Within GGA-PBEsol, the rutile polymorph of TiO2 ((001) film, -2% biaxial strain, space group P42/mnm, ideal rutile axes with a ≤ b) (remark: the same calculation in PBEsol on the r2SCAN+rVV10 structure missed its lab check) is found to have an optical dielectric constant along the a axis of 7.56, an ε^∞_bb of 7.56 and a high-frequency dielectric constant along c of 8.71. Within PBEsol on r²SCAN+rVV10 geometries, Zn/Sb co-substituted rutile TiO2 (1 Zn and 2 Sb per 8 f.u., each replacing one Ti) (lowest-energy config. found, stress = 0, s.g. Imm2, ideal-rutile axes a ≤ b) (remark: this method missed its lab check) is found to have an optical dielectric constant along the a axis of 5.93, an ε^∞_bb of 5.93 and a high-frequency dielectric constant along c of 6.62. rutile TiO2 with 2 Al_Ti and 1 V_O per 8-f.u. cell (min-energy config. found, (101) film, 50% of full strain to IrO2 lattice, SG P1, ideal rutile axes) was studied in GGA-PBEsol (remark: the same calculation in PBEsol on the r2SCAN+rVV10 structure missed its lab check), where its optical dielectric constant along the a axis equals 5.56, its ε^∞_bb equals 5.49 and its high-frequency dielectric constant along c equals 6.47. Within GGA-PBEsol, SrTiO3 (perovskite, 4 f.u. cell, 1 La in place of Sr, 1 Al in place of Ti) (lowest arrangement found, (001) film clamped to the lattice of SrRuO3, space group P1, pseudocubic axes a ≤ b) (remark: the same calculation in PBEsol on the r2SCAN+rVV10 structure missed its lab check; for one orientation of the dopants) is found to have an optical dielectric constant along the a axis of 5.71, an ε^∞_bb of 5.62 and a high-frequency dielectric constant along c of 5.71. Within LDA, the Ruddlesden-Popper phase Sr2HfO4 (P42/ncm phase under +2% (001) epitaxial strain, Ruddlesden-Popper aristotype axes chosen so that a ≤ b) (remark: the same calculation in PBEsol on the r2SCAN+rVV10 structure missed its lab check) is found to have an optical dielectric constant along the a axis of 4.10, an ε^∞_bb of 4.10 and a high-frequency dielectric constant along c of 4.05. perovskite SrTiO3 with 2 Gd for Sr and 1 Sr vacancy in 4 formula units (lowest arrangement found, stress-free, space group Pm, pseudocubic axes a ≤ b ≤ c) was studied in LDA (remark: the same calculation in PBEsol on the r2SCAN+rVV10 structure missed its lab check), where its optical dielectric constant along the a axis equals 5.92, its ε^∞_bb equals 6.03 and its high-frequency dielectric constant along c equals 6.22. scandium- and vanadium-doped TiO2 anatase (1 Sc and 1 V in place of titanium in 8 formula units) (most stable of the configurations tested, unstressed P-42m structure, axes as in ideal anatase with a ≤ b) was studied in LDA (remark: the same calculation in PBEsol on the r2SCAN+rVV10 structure missed its lab check), where its optical dielectric constant along the a axis equals 6.93, its ε^∞_bb equals 6.93 and its high-frequency dielectric constant along c equals 6.43. Within LDA, the Ruddlesden-Popper phase Ca3Zr2O7 ((001) film at -2% biaxial strain, space group Cmc21, the ideal Ruddlesden-Popper cell's axes a ≤ b) (remark: the same calculation in PBEsol on the r2SCAN+rVV10 structure missed its lab check) is found to have an optical dielectric constant along the a axis of 4.43, an ε^∞_bb of 4.43 and a high-frequency dielectric constant along c of 4.34.